First-principles data

1. Be$_{2}$SiC$_{2}$ (space group P-4m2, tetragonal): r²SCAN+rVV10 bulk modulus 220 GPa
2. Mn$_{2}$MoF$_{7}$ (space group C222$_{1}$, orthorhombic): r²SCAN+U bulk modulus 70 GPa
3. WRe$_{2}$Os$_{2}$C$_{2}$ (space group P6$_{3}$/mmc, hexagonal): DFT (r2SCAN) bulk modulus 413 GPa
4. ordered CuGa$_{0.5}$Al$_{1.5}$PSe$_{2}$ (space group C2, monoclinic): r²SCAN+rVV10 bulk modulus 80 GPa
5. Nb$_{2}$Mn (space group Cmmm, orthorhombic): DFT (r2SCAN) bulk modulus 149 GPa
6. LiCuMn$_{3}$Te$_{4}$ (space group Pna2$_{1}$, orthorhombic): DFT (r2SCAN) bulk modulus 44 GPa
7. Li4AsH (space group Cmc21): r²SCAN+rVV10 bulk modulus 35 GPa
8. MgMnGe$_{2}$O$_{6}$ (space group P-3m1, trigonal): r²SCAN+U bulk modulus 171 GPa